DFT results

According to LAK, rutile IrO2 (remark: not checked against measurements) has a total Fermi surface area, summed over both spins of 25.5 Å⁻², a vF (Fermi-surface average) of 3.69 ×10⁵ m/s and a DOS at EF of 0.474 states/(eV atom).

According to TASK on r²SCAN+rVV10 geometries, tetragonal (P4mm) PbTiO3(001) sandwiched between SrO-terminated SrRuO3(001) electrodes under short-circuit conditions (17 cation planes thick, ending in TiO2, cubic perovskite SrRuO3 strained to fit the film, abrupt single-domain model, with Zr in place of all the outermost cations at its top interface) (remark: not checked against measurements; sensitive to spin; a band edge is near the Fermi level in r2SCAN+rVV10, so carriers may spill into the film; carriers spilled into the film in r2SCAN+rVV10, so barriers and fields reflect a pinned band edge, not the interface; such voltages were far off in lab checks, mostly with the wrong sign) has a built-in voltage Vbi (top minus bottom electron barrier, D = 0) of -0.12 V.

At the scalar-relativistic r²SCAN level, a free pair of neutral zinc and lead atoms (lowest unrestricted SCF solution located) shows a N↑ − N↓ at 1.6 Å separation of 2, a N↑ − N↓ at 1.8 Å separation of 2, a N↑ − N↓ at 2 Å separation of 2, a N↑ − N↓ at 2.2 Å separation of 2 and a N↑ − N↓ at 2.4 Å separation of 2.

At the hybrid DFT (HSE06) level, Na(Sn) in romarchite (SnO) (μi = μi(pure element) for every species) (remark: an unsure finite-size correction; not checked against measurements) shows a midgap formation energy of -1.23 eV, a thermodynamically stable charge state at EF = E_VBM + Eg/2 of -1 e and a charge-state -1 formation energy (EF at the VB maximum) of -1.05 eV.

At the LAK on r²SCAN geometries level, a Ga atom (neighbours O at 1.82, 1.83 and 1.84 Å; nearest metal Ga at 2.99 Å; 1.98 Å from the defect) with the most spin in its sphere at an O vacancy (charge +1; the missing O was bonded to 3 Ga; nearest metals Ga at 2.0 Å, Ga at 2.1 Å, Ga at 2.4 Å, Ga at 2.8 Å and Ga at 3.3 Å) in amorphous indium gallium oxide with an atomic In:Ga ratio of 1:2 (remark: not checked against measurements; a learned potential made the glass; the isotropic part lacks core polarization; this form is never the stable one in HSE06) shows an A_iso(⁶⁹Ga) of 1553 MHz, a ⁶⁹Ga hyperfine tensor principal component with the smallest absolute value of 1490 MHz, an intermediate-magnitude ⁶⁹Ga A-tensor principal component of 1493 MHz and a principal ⁶⁹Ga HFCC (largest in magnitude) of 1675 MHz.

According to HISS + transition-state theory with a kT/h prefactor, Si dangling-bond defect backed by Ge, O and Si, one each, near the interface of HfO2/SiO2 on Si0.75Ge0.25(001) strained to Si (0.6 Å into the Si0.75Ge0.25 from interface 1, the upper (001) face of Si0.75Ge0.25 against SiO2, total charge 0, reaction: Si• + HF → Si-F + H) (remark: one path at one site in one model; the released atom ends up bonded, not free; an end point may not be fully relaxed; not checked against measurements) has a log10 of the reverse-reaction rate per second with zero-point vibrational energy correction, 125 °C of -12.4 and a log10 of the reverse-reaction rate per second with zero-point vibrational energy correction, 400 °C of -1.8.

According to RPBE, the fault into which the 1/2[1 -1 1] APB on (1 2 1) relaxes in CsCl-type IrAl (final fault vector about [0.34 -0.32 0.29]) (remark: not checked against measurements; it slid to another displacement vector as it relaxed) has an antiphase domain boundary energy of 0.922 J/m2.

At the r²SCAN-D4/SMD//B3LYP-D4 level, the aqueous-phase reaction between HCl and SiF(OH)2(OSiH3) forming SiH3(OH) and SiFCl(OH)2 (pure water as a continuum only, non-dissociated solutes at 1 mol/L) (remark: checked against only a few measurements) shows a Gibbs free energy change for the reaction at 25 °C of 18.5 kJ mol⁻¹.

At the LC-ωPBE-D3(BJ)/SMD//B3LYP-D4 level, the aqueous cleavage of the Si-N bond of SiCl(OH)2-NHSiH3 (a cluster model of nitride with leftover Cl) by acid hydrolysis with H3O⁺ (3 further explicit waters, etchant at 1 mol/L, an alternative to the lowest path found, associative path) (remark: this method missed its lab check; ωB97M-V's Si-N barriers are far below those from measured etch rates) shows a ΔG‡ at 25 °C (maximum rise in G from the reactants or any prior minimum) of 72.6 kJ mol⁻¹.

At the r²SCAN on HSE06 geometries level, B on Si's site in alpha-quartz SiO2 (space group P3221) (charge +1, spin 1, about C2 symmetry, nucleus: O with 2 Si at 1.60 to 1.62 Å, 3.49 Å from the atom with the most spin, mean of 2 alike) (remark: a lower, rearranged state exists; HSE06, which gave the structure, may spread the hole too far) shows a ¹⁷O CQ of -5.02 MHz and an integrated spin magnetization in the atom's Voronoi volume of 0.035 electrons.

According to LAK on r²SCAN geometries, an In atom (neighbours O at 2.05, 2.12, 2.14 and 2.32 Å; nearest metal Zn at 3.21 Å; 1.99 Å from the defect) with the most spin in its sphere at an O vacancy (charge +1; the missing O was bonded to 3 In and 1 Zn; nearest metals In at 2.0 Å, In at 2.3 Å, Zn at 2.4 Å, In at 2.4 Å and Zn at 3.2 Å) in amorphous phase of In-Ga-Zn-O with 4:1:1 cation stoichiometry (remark: a learned potential made the glass; it may ionize in a larger cell; this form is never the stable one in HSE06) has a s-projected atomic spin population (PAW sphere) of 0.094 electrons, a p component of the local spin magnetization in the PAW sphere of 0.079 electrons and a net spin of d character in the atom's projector augmented-wave sphere of 0.005 electrons.

According to binary-encounter-Bethe (BEB) theory on Hartree-Fock orbitals with an ωB97M-V threshold, gaseous RhF2Cl (name: chlorodifluororhodium) (remark: not checked against measurements; Hartree-Fock's electronic state may differ from DFT's) has an ionization rate constant Kiz for Maxwellian electrons at Te = 2 eV of 7e-17 m³/s, an ionization rate constant Kiz for Maxwellian electrons at Te = 3 eV of 8e-16 m³/s, an ionization rate constant Kiz for Maxwellian electrons at Te = 5 eV of 6.9e-15 m³/s and an ionization rate constant Kiz for Maxwellian electrons at Te = 10 eV of 4.5e-14 m³/s.

At the PBE0-D3(BJ)//ωB97X-D3(BJ) level, the gas-phase ion-pair formation e⁻ + InMeBr → InMe⁺ + Br⁻ + e⁻ (remark: not checked against measurements) shows a thermodynamic energy threshold E_thr at 0 K of 6.39 eV.

At the DFT (r2SCAN) level, one H atom captured by the Ni monovacancy in Ni3Al (space group Pm-3m) (hydrogen uptake from gaseous H2 at a site bordered by 5 Ni, counting the cost of creating the vacancy by moving one Ni to its elemental phase) (remark: not checked against measurements; run without spin, though r2SCAN would give the crystal moments) shows a solution energy without ZPE correction of 0.94 eV and a dissolution energy including zero-point vibrational energy of 0.97 eV.

At the RPBE//rev-vdW-DF2 level, atomic Cl adsorbed on Si-terminated C54-TiSi2(111) precovered with 7.3 Cl per nm² (1.36 nm² cell) (remark: the same calculation in rev-vdW-DF2 missed its lab check on clean surfaces; the surface itself rearranges; an adsorbed state may be short-lived; the layer has a lower arrangement that the search missed; may include a further rebuilding of the surface) shows an adsorption energy E_ads (negative = bound) of -2.41 eV and an adsorption energy difference from the bare surface (positive if weaker) of 0.46 eV.

At the LC-ωPBE-D3(BJ)/SMD//B3LYP-D4 level, the reaction of aqueous HF2⁻ with the arsenic-doped oxide model cluster SiF3-OAs(OH)2 that breaks the Si–O bond (explicit solvation by 3 further H2O, 1 mol dm⁻³ etchant, by an associative mechanism) (remark: this method missed its lab check) shows a G(reactant complex) − G(separated reactants) at 25 °C of 20.9 kJ mol⁻¹, a G_rel of the Si–O bond-forming, H-transfer transition state TS1 (25 °C, zero at separated reactants) of 25.5 kJ mol⁻¹, a G_rel of the 1st intermediate (adduct, T = 25 °C, referenced to separated reactants) of 7.9 kJ mol⁻¹, a Gibbs free energy ΔG at 25 °C of the second transition state, in which the Si–F bond forms and hydrogen is transferred, referenced to infinitely separated reactants of 31.6 kJ mol⁻¹, a Gibbs free energy of the second intermediate (adduct) relative to the separated reactants at 25 °C of -15.7 kJ mol⁻¹ and a Gibbs free energy of TS3 (Si-O bond cleavage) relative to the separated reactants at 25 °C of 6.5 kJ mol⁻¹.